First-principles data

compound & space group & functional & lowest optical-branch frequency at the BZ center (negative for an imaginary mode) [cm^-1] \\
\hline
Au$_5$Ca$_4$In & P4/mmm & PBEsol & 27.69 \\